Computed values

* F-43m InP containing 6.1×10²⁰ cm⁻³ of Zr_In defects (3.12% of In sites), periodic neutral doping, host r2SCAN-rVV10 lattice, site symmetry -42m, without spin-orbit coupling: r2SCAN (remark: not checked against measurements; another form is close in energy, and other methods may prefer it; dopant states pin the Fermi level, so the carrier count is an estimate) mean position of the minority-spin Zr d resonance in the conduction band with respect to the valence band top 2.12 eV, bottom of the minority-spin zirconium d level in the conduction band above the valence band edge 1.83 eV, top of the minority-spin Zr d level in the conduction band above the valence band edge 2.59 eV, electron filling of the minority-spin zirconium d level within the conduction band 0.0 %, percentage of the minority-spin Zr d level in the conduction band residing on the Zr atom 43 %